{"formula": "hexagonal GaN", "case": "Be_i–P_N, charge +2, atom: Be with 3 N at 1.70 Å and 6 Ga at 2.27 to 2.59 Å, part of the defect", "xc": "r²SCAN", "Bader charge of Be (ground state) [e]": 1.69}